hybrid DFT (HSE06) gives Ca<sub>Zr</sub>-F<sub>O</sub> in m-zirconia (charge 0, spin 1/2, on the O site with 3 Zr at a mean 2.09 Å, about C1 symmetry, nucleus: Zr with 7 O at 2.05 to 2.30 Å, 4.03 Å from the atom with the most spin) (remark: this charge is never the stable one; the isotropic part is numerically unsure by about 3 MHz; the isotropic part lacks core polarization) a ⁹¹Zr Fermi contact term A<sub>iso</sub> of -9.32 MHz.